At the DFT (r2SCAN) level, Zn₂MgCaBa₂Se₆ (space group C2/m, monoclinic) shows a lowest optical phonon at the zone centre (negative if imaginary) of 48.03 cm⁻¹, a mean electronic relative permittivity of 5.529 and a long-wavelength refractive index (mean over directions) of 2.352.
At the MACE-MPA-0 (machine-learned potential) level, Mo₄Ta₂Nb₃ (space group P3̄m1, trigonal) shows a lowest optical phonon at the zone centre (negative if imaginary) of 107.3 cm⁻¹.
According to r2SCAN+rVV10, Ge2BiSbS5 (space group R3m) has a lowest optical phonon at the zone centre (negative if imaginary) of 31.69 cm⁻¹.
According to r2SCAN+D3(BJ), Zr₃HfSe₆Te₂ (space group P3m1, trigonal) (+1.5% (0001) biaxial strain) has a lowest optical phonon at the zone centre (negative if imaginary) of 15.45 cm⁻¹.